First-principles data

With HSE06 ΔSCF on r2SCAN+rVV10 geometries, we obtain for a surface Hf atom (bonded to 6 O, and to O of the adsorbate; 1.6 Å below the adsorbate-free surface's top heavy atom) beside reacted W(CO)6 (turned into C6H2NO6W (with NH2 from the slab, on Hf)) on aminated monoclinic HfO2(001), with 3.8 bridging NH2 and 3.8 bridging OH per nm² (coverage 0.95 per nm²) (remark: its lab check passed, but had no case like this; the surface is metastable, as it has a lower form; its calibration, in a metal, may not carry over; other products may be lower; less sure for a transition metal in a compound) a BE(Hf 4f7/2) relative to E<sub>vac</sub> of the surface prior to adsorption (single-line experimental calibration) of 20.81 eV.